r2SCAN ΔSCF on r2SCAN+rVV10 geometries predicts that a surface Ti atom (bonded to 8 Si, and to N of the adsorbate; 0.1 Å below the adsorbate-free surface's top heavy atom) beside reacted N2O (split into N2 (on Ti) and O (on Si and Ti)) on pristine C54 TiSi2(001) (adsorbate coverage of 0.64 per nm²) (remark: its lab check passed, but had no case like this; the thin slab distorts; the surface is metastable, as it has a lower form; other products may be lower) has a titanium 2p3/2 core-electron binding energy shift (ΔCEBE) from the same level in the substrate of 0.25 eV, an initial-state contribution to the substrate-referenced titanium 2p3/2 binding-energy shift of 0.54 eV and a core-hole screening contribution to the Ti 2p3/2 BE shift relative to the substrate signal of -0.29 eV. hybrid DFT (HSE06) gives Ca on the Si site in 4H-SiC in P6_3mc, hexagonal (ground-state configuration in each charge state) (remark: not checked against measurements) a relaxation volume ΔV_rel of the -1 charge state, Fermi energy at the valence band edge of 14.0 Å3, a trace of the relaxation volume tensor for q = -1, E_F at the CBM of 13.6 Å3, a dΔE_f/dε for (001) in-plane biaxial strain (positive in tension), q = -1, ε_F = 0 at the VBM of -377 meV/%, a lowest slope of formation energy vs. tensile strain among defect orientations, uniaxial stress along [100], charge -1, Fermi level at the valence band maximum of -152 meV/% and a max. dE_f/dε over orientations (uniaxial stress ∥ [100], tensile ε > 0, q = -1, E_F = E_VBM) of -148 meV/%. r2SCAN+rVV10 gives the reaction O-H* + HfCp(NMe2)3 → O-Hf(C5H5)(NMe2)2* + HNMe2 (first ligand exchange) on hydroxylated m-HfO2(-111) (2.3 terminal OH nm⁻², 2.3 bridging OH nm⁻²) (A = 1.31 nm² per surface cell) (remark: not checked against measurements; includes a rearrangement after desorption; other bonds change too) a desorption energy of the volatile product of -0.26 eV. RPBE gives Ta(ads) on the CuAl2-type Ta2Si(101) surface (Si/Ta termination) (most stable bulk-truncated termination) (remark: not checked against measurements; its lowest form is Ta on Si's site plus Si adatom; this ideal face wouldn't be stable in equilibrium) an effective formation energy at 300 °C relative to the stoichiometric bulk crystal of 0.29 eV. r2SCAN+rVV10//rev-vdW-DF2 predicts that adsorbed atomic Cl on Al-terminated RuAl(100) (remark: the same calculation in rev-vdW-DF2 missed its lab check) has an energy of adsorption (negative = exothermic) of -4.20 eV and a formation energy relative to HCl(g) and H2(g) of -1.93 eV. r2SCAN+rVV10//rev-vdW-DF2 gives the reaction CH2CO* → CH2C* + O* on Ir(211) (remark: not checked against measurements) an energy change of the surface reaction, each species adsorbed on its own of -0.65 eV. DFT (r2SCAN) gives a Ga atom (bonded to 4 O; 2.03 Å from the defect) at an O vacancy (charge 0; the missing O was bonded to 1 In, 2 Ga and 1 Zn; nearest metals In at 1.7 Å, Ga at 2.0 Å, Zn at 2.1 Å, Ga at 2.2 Å and In at 3.7 Å) in amorphous In-Ga-Zn oxide (In:Ga:Zn = 3:1:2) (remark: such values missed their lab check; a learned potential made the glass; it may ionize in a larger cell) a ⁷¹Ga quadrupole coupling constant (C_Q) of 25.4 MHz and a quadrupolar asymmetry of 0.18. transition-state theory on r2SCAN+rVV10 gives the reaction RuCpEt(CO)2 → Ru(C5H5)Et(CO)* + CO* (RuCpEt(CO)2 = dicarbonyl(cyclopentadienyl)(ethyl)ruthenium) on bare Cu(111) (0.88 nm² cell, gas at 10 Pa) (remark: this method missed its lab check on sticking probabilities; the product can fall back, so it assumes a further step that takes 1 s) a log10 of the net rate per site in s⁻¹ at 150 °C, for this reaction in the absence of competing ones of -0.5, a log10 of the net rate per site in s⁻¹ at 250 °C, for this reaction in the absence of competing ones of -3.1, a log10 of the net rate per site in s⁻¹ at 350 °C, for this reaction in the absence of competing ones of -4.8 and a log10 of the net rate per site in s⁻¹ at 450 °C, for this reaction in the absence of competing ones of -6.0. DFT (PBEsol) predicts that IrCuB in Fdd2, orthorhombic (r²SCAN geometry, c < a < b setting) has a ballistic conductance per unit area across the (001) plane of 0.224 ×10¹⁵ S/m², a ballistic conductance per unit area across the (100) plane of 0.175 ×10¹⁵ S/m², a ballistic conductance per unit area across the (010) plane of 0.201 ×10¹⁵ S/m², a ballistic conductance per unit area across the (110) plane of 0.200 ×10¹⁵ S/m², a ballistic conductance per unit area across the (101) plane of 0.215 ×10¹⁵ S/m² and a ballistic conductance per unit area across the (011) plane of 0.225 ×10¹⁵ S/m². ωB97X-D3(BJ) gives the exit-channel complex of the gas-phase WCl5 + Si2H6 → WHCl4 + SiH3SiH2Cl ligand exchange (doublet spin state) a distance between the Si and Cl atoms that become bonded in the reaction of 2.11 Å and a Si-Cl Mayer bond order (bond formed by the reaction) of 0.95. transition-state theory on HSE06-D3(BJ)//r2SCAN+rVV10 predicts that the reaction SiH4(g) → SiH3* + H* (dissociative adsorption; SiH3 goes to the As atom and H to the Ga atom) at the two atoms of one dimer (bare Ga and bare As) on clean GaAs(001)-c(4×4)α surface (central dimer of the block, 1.28 nm² surface cell) (remark: r2SCAN+rVV10 missed its lab check on barriers) has a base-10 logarithm of the per-site rate (s⁻¹, per free site) of barrier crossing from the gas at 1 Torr and 400 °C of -2.0, a base-10 logarithm of the per-site rate (s⁻¹, per free site) of barrier crossing from the gas at 1 Torr and 550 °C of -1.1, a base-10 logarithm of the per-site rate (s⁻¹, per free site) of barrier crossing from the gas at 1 Torr and 700 °C of -0.4, a log10(k/s⁻¹) from the adsorbed state at 400 °C of 4.1, a log10(k/s⁻¹) from the adsorbed state at 550 °C of 5.5 and a log10(k/s⁻¹) from the adsorbed state at 700 °C of 6.5. r2SCAN-D4//PBE0-D3(BJ) predicts that the gas-phase reaction Cr(tfac)3 → Cr(tfac)2 + tfac (tfac: trifluoroacetylacetonato) (remark: not checked against measurements) has a reaction enthalpy for bond cleavage at 298 K of 355.4 kJ mol⁻¹. LAK predicts that YRuGa3 in Pm-3m, cubic (r2SCAN-optimized geometry) has a product of bulk resistivity and electron mean free path, ρ₀λ, for constant mean free path of 22.1 ×10⁻¹⁶ Ω m². hybrid DFT (HSE06) predicts that C on As's site next to interstitial H in cubic BAs in F-43m (in its lowest form at each charge) (remark: not checked against measurements) has a (-1/0) CTL above the VBM of 1.19 eV, a dε(0/-1)/dP, referenced to the VBM of 9 meV/GPa and a pressure coefficient of the (0/-1) transition level relative to the conduction band, as depth below the CBM of -15 meV/GPa. HSE06 on r2SCAN geometries predicts that an O atom (bonded to 2 In and 2 Zn; 4.00 Å from the defect) at an O vacancy holding one H (charge +1; as H on metal; the missing O was bonded to 2 Ga and 1 Zn; nearest metals Ga at 1.7 Å, Ga at 1.9 Å, Zn at 2.0 Å, In at 3.2 Å and Zn at 3.4 Å) in In-Ga-Zn oxide (amorphous, 1:1:2 metal atomic ratio) (remark: such values missed their lab check; a learned potential made the glass) has a ¹⁷O quadrupolar coupling constant C_Q of -2.08 MHz. PBE0-D3(BJ)//ωB97X-D3(BJ) predicts that the gas-phase ion-pair formation e⁻ + InOI → InO⁺ (as loosely held pieces) + I⁻ + e⁻ (remark: not checked against measurements) has a reaction threshold energy from thermochemistry at 0 K of 8.07 eV.